Calculated properties

| compound | space group | case | theory | remark | result |
|---|---|---|---|---|---|
| a-GaZnO (Ga:Zn = 1:1) | - | O atom (neighbours Ga at 1.92 Å (which has 4 O), Ga at 1.96 Å (3 O), Zn at 1.97 Å (4 O), Zn at 2.07 Å (4 O); 3.31 Å from the defect) at an O vacancy (charge +1; the missing O was bonded to 2 Ga and 1 Zn; nearest metals Ga at 1.9 Å, Zn at 1.9 Å, Ga at 2.5 Å, Zn at 3.0 Å and Ga at 3.4 Å) | LAK on r2SCAN geometries | a learned potential made the glass; this form is never the stable one in HSE06 | spin-up minus spin-down s-electron count in the atomic PAW sphere 0.006 electrons; p contribution to the atom's net spin in its projector augmented-wave (PAW) sphere 0.055 electrons |
| mono-Cl-terminated Si(100)-(2×1) (one Cl bonded to each dimer atom) | - | etch step (*Ge)SiCl3 + Cl2(g) → *GeCl + SiCl4(g) (Cl2 breaking the last Si-Ge back bond; once the site has reacted with 2 Cl2; Ge in place of two of the site's Si neighbours), 1.18 nm² supercell | r2SCAN+rVV10 | not checked against measurements; includes the strain of a crowded layer | ΔE (separated reactants → separated products) -4.07 eV |
| single Ag atom on freestanding 1T-SnS2 monolayer with two S vacancies at nearest sites on opposite faces | - | - | rev-vdW-DF2 on r2SCAN+rVV10 geometries | the same calculation in r2SCAN+rVV10 missed its lab check | −ΔE_ads at the most stable site, relative to the free atom 1.93 eV; E_TS (through-sheet penetration, free atom = 0) -1.13 eV; energy relative to an adatom on the pristine sheet at its deepest site -0.35 eV; ΔE_TS for passing through the sheet (ref. adatom on pristine sheet) 0.44 eV |
| vitreous MgSiO3 | - | reaction Mg-O + H2O → Mg-OH + H-O of one molecule with one Mg-O bond, at one 1.91 Å bond chosen for a low-lying TS, where the attacked Mg has 5 O neighbors and the leaving O has 1 Si and 2 Mg, at 88° and 170° to the bond | rev-vdW-DF2 on r2SCAN+rVV10 geometries | barely checked against measurements; a learned potential made the glass; other bonds change too; probably about 0.2 eV too low, to judge by coupled cluster on molecules; the search is unsure in glasses with a metal; the attacked bond doesn't fully break | ΔE‡ (relative to the separated gas molecule and glass) -0.82 eV |
| bare W(110) | - | reaction Hf(MeCp)2Me(OMe) → Hf(MeCp)2(OMe)* + Me* (Hf(MeCp)2Me(OMe) = methoxo(methyl)bis(methylcyclopentadienyl)hafnium) at a full inhibitor layer of (dimethylamino)trimethylsilane (bound by SiMe3(NMe2) → SiC5H14N* + ½ H2; 2.0 per nm²), 1.48 nm² cell, gas at 10 Pa | transition-state theory on r2SCAN+rVV10 | not checked against measurements; an unconfirmed saddle; the inhibitors move aside, over an unknown barrier; with estimated vibrations | log10 A (s⁻¹), reaction from the adsorbed state, 250 °C 9.7; log10 k_fwd (k_fwd in s⁻¹, adsorbed reactant) at 250 °C -6.7 |
| hydroxylated m-ZrO2(-111) with 4.5 bridging OH/nm² | - | reaction EtOH → OEt* + H* (by O-H scission; EtOH = ethanol), surface cell area 1.33 nm² | ωB97M-V//r2SCAN+rVV10 | not checked against measurements | reaction energy before product desorption, relative to the separated reactants -0.97 eV |
| HfO2 | Pca21 | Mn dopant on a Hf site | DFT (r2SCAN) | - | r_min(Mn–O), charge state q = +1 1.90 Å; displacement of Mn from the lattice site in charge state +1 0.34 Å; r_min(Mn–O), charge state q = -2 2.07 Å; displacement of Mn from the lattice site in charge state -2 0.11 Å |
| InGaZnO4 (R3m) with Ti on 11.1% of the Zn sites (1.4×10²¹ cm⁻³) | - | crystal with Ga and Zn in separate layers, periodic array of neutral dopants, at the undoped r2SCAN lattice, no spin-orbit coupling | DFT (r2SCAN) | not checked against measurements; one dopant per cell can't show mixed charge states; dopant states pin the Fermi level, so the carrier count is an estimate | number of free electrons per dopant atom 1.18 |